{"formula": "MgSSeZn", "sg": "Pna21", "xc": "DFT (r2SCAN)", "volume [Å^3/atom]": 22.8}
{"formula": "LaRu2Zn3", "sg": "P6/mmm", "xc": "r²SCAN+SOC", "volume [Å^3/atom]": 17.1}